compound	symmetry	functional	electron effective mass m* [mₑ]
sodium vanadium sulfide NaV5S8	#8	r2SCAN meta-GGA	1.80
rubidium actinium neptunium oxide Rb3AcNp2O9	#164	r2SCAN meta-GGA	6.60